First-principles data

transition state for the gas-phase abstraction reaction Al(CH3)2Cl + O → Al(CH2)(CH3)Cl + OH, triplet path
functional: ωB97X-D3(BJ)
summed atomic spin populations Σρ_spin of the reactant 1 fragment: 1.39